compound & space group & system & method & remark & electron effective mass [m_e] \\
\hline
tetragonal Cl₄Fr₂Ge & I4/mmm & - & PBEsol & - & 0.25 \\
tetragonal B₂NP & P4̄m2 & (001)-plane biaxial strain: +0.8% & rev-vdW-DF2 & - & 0.29 \\
CsGaPH & P3m1 & - & PBEsol & - & 0.15 \\
Cs2AgI & P4/mmm & - & PBEsol & doubtful & 0.30 \\
monoclinic BrCl₂Cs₃H₃Rb₃ & Cm & - & vdW-DF3-opt1 & - & 0.49 \\
tetragonal BeCl₄Cu₂ & I4̄2m & - & BEEF-vdW & - & 0.39 \\
tetragonal Ca₄Li₂NPSe₂ & I4/mmm & - & r²SCAN+D3(BJ)-ATM & - & 0.34 \\
orthorhombic BeKN & Cmce & - & MGGAC & - & 0.53 \\
tetragonal GaHO₃Sr₂ & I4mm & - & r2SCAN & - & 0.45 \\
rhombohedral silver aluminum telluride & R3̄m & - & TASK & - & 0.32 \\
monoclinic Ag₂CuF₆Ga & C2/m & - & MGGAC & - & 0.92 \\
AgCuCdSiTe4 & I-4 & - & PBEsol & doubtful: the gap is so narrow that the bands may be inverted & 0.04 \\
tetragonal HfLaO₆Ta & P4₂nm & - & TM & - & 2.10 \\
orthorhombic CsNa₂S₂SbSe₂ & Fmm2 & - & r2SCAN & - & 0.94 \\
trigonal PtS₁₀Sn₂Ti₂ & P3̄m1 & - & HSE06 & - & 0.90 \\
rhombohedral KLi₂P & R3m & - & LDA & - & 0.20 \\
cubic Ca₂GeO₆Si & Fm3̄m & - & r2SCAN & - & 0.32 \\
rhombohedral CdO₈S₂Sr & R3̄ & - & PBEsol+D3(BJ) & - & 0.57 \\
K3AgBr2 & I4/mmm & - & PBEsol & - & 0.49 \\
FrCs3I4 & Cmmm & - & PBEsol & - & 0.33 \\
hexagonal AlAuS₂ & P6₃/mmc & - & PBEsol+D3(BJ) & - & 0.31 \\
monoclinic ILuMoO₄ & C2/m & - & PBEsol & - & 1.25 \\
tetragonal AuH₅K₂ & I4mm & - & PBEsol+D3 & - & 0.81 \\
trigonal Al₃GaIn₂N₆ & P31m & - & PBEsol & - & 0.18 \\